{"formula": "fluorite CaF2", "case": "complex formed by interstitial H and Ca-site Y (H_i–Y_Ca), 0 charge state, point group C4v", "xc": "HSE06 at r2SCAN's lattice", "length of the defect's H-Y bond [Å]": 2.216}
{"formula": "oxygen vacancy near the a-Y2O3/a-SiO2 interface", "case": "a-Y2O3, 2.7 Å from interface 1, 4-Y-bonded site, EF at a-Y2O3 VBM, chemical potential from the O2 molecule", "xc": "HSE06", "remark": "one site in one model; not converged with the cell's size; not checked against measurements", "formation energy for a defect charge of -2 [eV]": 15.71}
{"formula": "a single B adatom on Nb(110)", "xc": "PBEsol", "remark": "not checked against measurements; the adatom is metastable, as it's lower once it enters or rearranges the surface", "adatom adsorption energy E_ads (gas-phase atom as zero, negative if bound) [eV]": -6.400}
{"formula": "bare, unpassivated amorphous Al2O3", "case": "C atom (in C2H5O; bonded to 2 H, O and C) of reacted EtOH (split into C2H5O (on Al) and H (on O)), surface coverage 0.90 nm⁻²", "xc": "r2SCAN on r2SCAN+rVV10 geometries", "remark": "one small patch, and a learned potential made the glass; other products may be lower", "Bader charge on C in the ground state [e]": 0.59, "Q_Bader of C (final state, incl. core-hole charge) [e]": -0.52, "Bader electron gain ΔN of the adsorbate in response to core ionization (overestimates the transferred charge)": 0.10}
{"formula": "bare, unpassivated (111) Cu2O", "case": "surface Cu atom (bonded to O, and to O of the adsorbate; 0.5 Å below the adsorbate-free surface's top heavy atom; one of 2 alike) beside reacted 2,2,6,6-tetramethyl-3,5-heptanedione (enol) (split into C11H19O2 (on Cu) and H (on O)), surface coverage 0.81 nm⁻²", "xc": "PBEsol ΔSCF on r2SCAN+rVV10 geometries", "remark": "its lab check passed, but had no case like this; another termination may be more stable; the surface is metastable, as it has a lower form; includes a rearrangement of the slab; its calibration, in a metal, may not carry over; other products may be lower; less sure for a transition metal in a compound", "Cu 2p3/2 core ionization energy (relative to the vacuum level of the surface with no adsorbate, calibrated using one experimental peak) [eV]": 937.58}
{"formula": "TiSi2(001) (Strukturbericht C54, clean surface)", "case": "N atom (bonded to 2 Si and 2 Ti of the surface) of reacted Co(CO)3(NO) (split into C3CoO3 (on Si and Ti), N (on Si and Ti) and O (on Si and Ti)), surface coverage 0.64 nm⁻²", "xc": "r2SCAN+rVV10", "remark": "the thin slab distorts; the surface is metastable, as it has a lower form; other products may be lower", "interatomic distance of the N-Si bond (adsorbate to substrate) [Å]": 1.76, "shortest adsorbate–surface N–Ti distance [Å]": 2.06, "d_max(N–Ti) to the surface [Å]": 2.11, "vertical position with respect to the top non-H surface atom prior to adsorption [Å]": 0.0}
{"formula": "hexagonal La2O3", "sg": "P-3m1", "case": "Si on La's site next to interstitial H, charge +1, spin 1/2, about C1 symmetry, nucleus: La with 7 O at 2.34 to 2.75 Å, 6.74 Å from the atom with the most spin", "xc": "r2SCAN on HSE06 geometries", "remark": "this charge is never the stable one; probably depends on the cell's size", "spin density integrated over the atom's Voronoi cell [electrons]": 0.007}
{"formula": "2H-WS2 (P63/mmc) with F on 2.08% of the S sites (7.7×10²⁰ cm⁻³)", "case": "bulk layered crystal, periodic array of neutral dopants, at the undoped r2SCAN+rVV10 lattice, site symmetry m, no spin-orbit coupling", "xc": "TASK on r2SCAN+rVV10 geometries", "remark": "not checked against measurements; another form is close in energy, and other methods may prefer it", "conduction valley energy at k = K + 0.25(H − K) relative to the CBM in the undoped host [eV]": 0.023, "doping-induced change in the energy of the conduction valley at 0.25 of the way along K→H relative to the CBM [eV]": -0.016}
{"formula": "a-In-Zn-O (cation ratio In:Zn = 1:2)", "case": "O atom (bonded to 2 In and 2 Zn; 3.41 Å from the defect) at interstitial H (charge +1; as a hydroxyl; nearest metals Zn at 2.5 Å, Zn at 2.5 Å, Zn at 2.7 Å, Zn at 2.7 Å and In at 2.8 Å)", "xc": "r2SCAN", "remark": "such values missed their lab check; a learned potential made the glass", "NQCC C_Q for ¹⁷O [MHz]": -3.41, "quadrupolar asymmetry parameter ηQ": 0.69}
{"formula": "α-In2Se3-prototype monolayer AlInS2Se (top to bottom S-In-Se-Al-S)", "case": "reversed form, fourfold metal above, in the cell of the polar form with fourfold metal below", "xc": "r2SCAN+rVV10", "remark": "not checked against measurements", "relative energy with respect to the polar structure [meV per 5-atom cell]": 148.70, "electrostatic potential jump across the slab, top minus bottom vacuum [V]": 1.561}
{"formula": "4H-SiC", "case": "C-site Gd (Gd_C), off-center Gd_C at the k site of the 4H polytype, +2 charge state with 1 unpaired electron, without free-carrier scattering, isotropic average", "xc": "PBEsol (partly with r2SCAN force constants) + T-matrix and Boltzmann transport", "remark": "the same calculation in r2SCAN missed its lab check on dopants that give free carriers; the defect's scattering is probably a little low; leaves out scattering by the defect's spin or reorientation; may not be converged in the phonon mesh; from a small supercell, whose images affect the defect strongly; rough, as its distortion may be an artifact of one k-point", "defect concentration at which κ_latt(300 K) is 10% below its defect-free value [cm⁻³]": 7.9e+17, "defect concentration at which κ_latt(300 K) is 50% below its defect-free value [cm⁻³]": 1.2e+19}
{"formula": "Pb/Ti(0001) (single adatom)", "xc": "r2SCAN+rVV10", "remark": "this method missed its lab check on metal adatoms", "adatom adsorption energy E_ads (gas-phase atom as zero, negative if bound) [eV]": -4.046}
{"formula": "KTaO3", "sg": "Pm-3m, no. 221", "case": "cubic perovskite structure, relaxed shear deformation along [110] on (001)", "xc": "r2SCAN", "remark": "past the first instability in r2SCAN", "ΔV/V0 at shear strain γ = 49% [%]": 5.9}
{"formula": "α-quartz SiO2", "sg": "P3221", "case": "S on O's site next to Zr on Si's site, net spin 1 μB at charge -1 and 0 μB at charge -2", "xc": "HSE06", "remark": "it has rearranged away from the named sites; a lower electronic state was found; such values missed their lab check", "ΔE_rel at q = -1, initial geometry q = -2 [eV]": 2.16, "ΔE_rel at q = -2, initial geometry q = -1 [eV]": 2.28}
{"formula": "outward migration of N at the tetragonal MoSi2(110) surface with mixed Mo/Si termination", "case": "N coverage 5.6 nm⁻² (3 per cell), least strongly bound atom, lowest-energy site at depth 2.15–4.3 Å → lowest-energy subsurface site at depth ≤ 2.15 Å, others stay on the surface", "xc": "r2SCAN+rVV10 on rescaled rev-vdW-DF2 geometries", "remark": "not checked against measurements", "overall classical barrier height (ZPE excluded) [eV]": 0.55}
{"formula": "Mo(110) with 0.5 ML O in threefold hollows, (2×1)", "case": "one impact of a neutral 25 eV Xe atom, incidence along the normal, impact parameter b = 1.77 Å to O at height 1.1 Å above the top and b = 1.78 Å to O at height 1.1 Å above the top, aimed 0.1 Å from the highest Mo atom, slab at 0 K, at maximum projectile force", "xc": "r2SCAN molecular dynamics", "remark": "one trajectory, not a mean", "force on the bombarding species [eV/Å]": 37.5, "separation between the projectile and its nearest Mo neighbour [Å]": 1.93, "depth of the incident particle beneath the highest host atom (negative when above) [Å]": -1.80, "Ek(projectile) [eV]": 8.07}